Computed values

At the PBE0-D3(BJ)/SMD//B3LYP-D4 with 12 explicit outer waters level, the reaction [Ni(H2O)6]²⁺ + CH5N ⇌ [Ni(CH5N)(H2O)5]²⁺ + H2O in aqueous solution (ligand, in any protonation state: methylamine) (remark: the same calculation in ωB97M-V/SMD missed its lab check; the method's mean absolute error on like measurements is 2.2 log units) shows a log10 of the association constant at 25 °C of 5.8. According to ωB97M-V//ωB97X-D3(BJ), the gas-phase dissociative electron attachment e⁻ + SnCl3(OSiMe3) → SnCl2(OSiMe3)⁻ + Cl (remark: not checked against measurements) has a minimum energy thermochemically required for the reaction at 0 K of -0.32 eV. According to transition-state theory on PBE0-D3(BJ), the gas-phase reaction SiH3(nPr) → SiH4 + propene (remark: not checked against measurements) has a log10(k∞/s⁻¹) at 200 °C of -20.7, a log10(k∞/s⁻¹) at 300 °C of -14.8 and a log10(k∞/s⁻¹) at 400 °C of -10.6. According to LDA on r2SCAN+rVV10 geometries, an Y_Hf–V_O pair at the 180° domain wall lying in the (010) plane of the polar o-phase (Pca2₁) of HfO2 (Pbca-type DW (tetragonal-mode reversal, no polar-layer shift), charge state +1, complex at (0, 0, 0) and (0.25, -0.25, -0.25) of the nonpolar parent, 3-coordinate O site, 53 Å² of DW per complex) (remark: not checked against measurements; the defect partly reverses its neighbours; the defect changes its form as the wall passes; a layer can be half reversed, so the wall's places are only nominal; uncorrected for its images' field, which can attract the wall) has a defect binding energy at the domain wall, where positive values favour binding of -0.052 eV. According to HSE06, a single As adatom on a suspended As monolayer with the buckled hexagonal structure (remark: a charge is only barely stable) has a ground-state charge for electron chemical potential at midgap of 0.00 e, a highest thermodynamically stable charge state of 1 e and a lowest thermodynamically stable charge state of -1 e. At the ωB97M-V//PBE0-D3(BJ) level, the gas-phase reaction SnH2(NH3) → SnH2 + NH3 (remark: not checked against measurements) shows a bond strength as the dissociation enthalpy at T = 298 K of 81.6 kJ mol⁻¹, a reaction Gibbs free energy at 298 K and 1 bar of 45 kJ mol⁻¹, a reaction Gibbs free energy at 500 K and 1 bar of 19 kJ mol⁻¹ and a reaction Gibbs free energy at 700 K and 1 bar of -5 kJ mol⁻¹. At the RPBE on rescaled PBEsol geometries level, the (3 -1 1) surface plane of cubic ruthenium monoaluminide (space group No. 221) (unreconstructed, vicinal to Al-ended (100), second lowest-energy edge termination in PBEsol at midway chemical potentials, whose least coordinated atom is Al with 4 neighbours, with 1 more Al atom per period than the crystal and its terraces would have) (remark: not checked against measurements) shows an electron work function of 3.9 eV. At the r2SCAN + Kubo-Greenwood on PBEsol geometries level, randomly distributed substitutional Si on Co sites in cubic cobalt disilicide (space group No. 225) (Co-site fraction 17%, overall site fraction 5.8/100, no phonons, direction-averaged) (remark: not checked against measurements) shows a ρ0 of 68.4 μΩ·cm and a concentration-normalised residual resistivity of the defects of 12 μΩ cm per % of sites. According to r2SCAN+rVV10 + harmonic transition-state theory on rescaled r2SCAN geometries and vibrations, interstitial C diffusion in cubic platinum dialuminide (space group No. 225) (exposed to CH4 and H2 at 1 bar each, extrapolated from infinite dilution, ignoring compound formation) (remark: not checked against measurements; a lower, broken-up form of the interstitial isn't counted) has a log10 permeability in atoms/(m·s) at 100 °C of -34.4, a log10 permeability in atoms/(m·s) at 400 °C of -6.6 and a log10 permeability in atoms/(m·s) at 800 °C of 6.6. At the r²SCAN level, an In atom (bonded to 4 O; to 5 O without the defect; 2.54 Å from the defect) at interstitial H (charge -1; as a hydroxyl; nearest metals Zn at 2.4 Å, Ga at 2.5 Å, In at 2.5 Å, In at 2.8 Å and Ga at 3.2 Å) in amorphous InGaZnO4 of low density (5.53 g/cm³) (remark: not checked against measurements; a learned potential made the glass; metals trap two of the electrons, and in HSE06 such forms are almost never as stable as charge +1; includes a lasting rearrangement of the glass; without the cell's charged background, about 0.2 eV higher per unit of positive charge; with the core hole its sign may differ) shows an In 1s XPS binding energy shift (initial-state approximation) referenced to the mean of all In sites in the defect-free film of 0.30 eV and an initial-state In 1s core-level binding energy shift relative to the same atom in the defect-free structure of 0.17 eV. According to rev-vdW-DF2, TaI5 adspecies on the Si termination of TaSi2(10-12) (remark: this method missed its lab check on binding energies; some starts fell apart, so it may be short-lived) has a ΔG_ads (harmonic approximation, 200 °C, 10 Pa) of -1.38 eV, a ΔG_ads (harmonic approximation, 300 °C, 10 Pa) of -1.09 eV and a ΔG_ads (harmonic approximation, 400 °C, 10 Pa) of -0.80 eV. At the HSE06 level, Al-for-Hf substitution in a freestanding 1T-phase HfS2 monolayer (remark: such sites, shapes and spins missed their lab check) shows an overall spin moment when the charge is +2 of 1 Bohr magnetons, a nearest-neighbor Al–S distance in charge state +2 of 2.20 Å, a Bader charge on Al (q = +2) of 2.34 e, an overall spin moment when the charge is +1 of 0.0 Bohr magnetons, a nearest-neighbor Al–S distance in charge state +1 of 2.22 Å and a Bader charge on Al (q = +1) of 2.35 e. According to r2SCAN+rVV10, tetragonal (P42/nmc) Hf0.5Zr0.5O2 with Ca on 6.25% of the cation sites and compensating vacancies on 3.12% of the O sites (clamped to the polar phase's (001) plane at 0% biaxial strain, in its own lowest orientation, one quasi-random Hf15Zr15Ca2O62 cell) (remark: not checked against measurements; the tetragonal cell is distorted, and is tetragonal only on average) has an orientationally averaged ε∞ of 4.78. At the PBE0-D3(BJ)//ωB97X-D3(BJ) level, gaseous SnCl2(OH)2 (name: dichlorodihydroxotin) (remark: not checked against measurements) shows an IE_v of 11.44 eV, an IP_ad of 10.68 eV, a vertical electron affinity EA_v of 0.78 eV, an adiabatic electron affinity EA_ad of 2.02 eV and an anion vertical detachment energy of 3.49 eV. According to transition-state theory with Eckart tunneling on ωB97M-V//ωB97X-D3(BJ), the gas-phase protolysis MoO2Cl2 + (CH3)3CNH2 → MoO2((CH3)3CNH)Cl + HCl (remark: this method missed its lab check on rates) has a common logarithm of the high-pressure limiting rate coefficient in cm³ molecule⁻¹ s⁻¹ at 100 °C of -20.9, a common logarithm of the high-pressure limiting rate coefficient in cm³ molecule⁻¹ s⁻¹ at 200 °C of -19.7, a common logarithm of the high-pressure limiting rate coefficient in cm³ molecule⁻¹ s⁻¹ at 300 °C of -19.0 and a common logarithm of the high-pressure limiting rate coefficient in cm³ molecule⁻¹ s⁻¹ at 400 °C of -18.4. According to HSE06 on r2SCAN geometries, an O atom (bonded to 2 In and 2 Zn at 1.89 to 2.30 Å) in amorphous In-Zn-O with In:Zn = 1:2 (quenched sample no. 2, free of defects) (remark: such values missed their lab check; a learned potential made the glass) has an electric quadrupole coupling constant C_Q of the O-17 nucleus of -2.13 MHz.